Calculated properties

1. amorphous HfO<sub>2</sub>/amorphous InGa<sub>3</sub>Zn<sub>2</sub>O<sub>8</sub> heterostructure, Hf atom (bonded to 8 O at 1.99 to 2.40 Å; 3.2 Å from the defect's centre; 2.9 Å into the amorphous HfO2 from the interface) at an O vacancy with added N (charge +4; spin moment 1 μB; 0.3 Å into the amorphous HfO2 from the interface) in a stack: HSE06 (remark: one small model of the interface; includes a wider rearrangement of the stack; atoms move off their sites) q<sub>IAO</sub>(Hf) in the ground state 1.56 e